Computed values

Compound  Symmetry  Case  experiment  Theory  net spin moment [μ_B/atom]
hexagonal gadolinium sesquioxide  -  uniaxial strain ε = -1.5% along [1-100]  -  HSE06+D3(BJ)  2.80
trirutile iron(III) tellurate  -  ferromagnetic configuration  -  DFT-PBEsol  0.29
Fe2P3O10  P21/m  -  -  DFT-r2SCAN  0.00
TiCoK2O4  No. 25  -  -  DFT-PBEsol  0.03
CrHf3N4  No. 221  -  -  DFT-r2SCAN  0.42
TaVO4  No. 119  ferromagnetic configuration  -  WC  0.32
GdYMnSe4  P21  -  -  PBE+U  0.00
gamma′-tetracobalt nitride  -  -  -  r2SCAN+rVV10  1.33
VTaS2Se2  No. 156  under 1.5 GPa  -  DFT-r2SCAN  0.16
CuNi  No. 59  biaxially strained by +1.5% in the (001) plane, cell otherwise fixed  -  DFT-PBEsol  0.15
CoMoW2  No. 225  uniaxial strain ε = +0.8% along [111]  -  DFT-PBEsol  0.36
Cr3WLi2O8  No. 36  -  -  DFT-r2SCAN  0.14
CoPd4PtSi3  No. 6  -  -  WC  0.09
MnFeO3  R3c  -  -  DFT-PBE  1.52
VAlAs2I2  No. 8  -  -  SCAN  0.17
Mn3La2Si2  No. 14  -  -  DFT-PBE  0.39
Mn2PCl  No. 160  -  -  DFT-PBEsol  0.00
MoNbO5  No. 38  -  -  DFT-PBEsol  0.09
VGe3  No. 223  uniaxially strained by +1.5% along [111], zero transverse strain  -  DFT-PBEsol  0.39
CuCr2S4  P2/m  -  CuCr2S4 (normal spinel, Fd-3m): saturation moment per atom 0.654 μB  DFT (LDA)  0.72
MnBaS3  No. 194  -  -  DFT-r2SCAN  0.60
Ga2InNi6Mn3  No. 164  -2.4% (0001) biaxial strain  -  DFT-PBE  1.02
NiPd  No. 187  +0.75% (10-10) biaxial strain  -  DFT (LDA)  0.52
Fe5Ti3  No. 229  biaxially strained by -3% in the (001) plane, cell otherwise fixed  -  DFT-PBEsol  0.52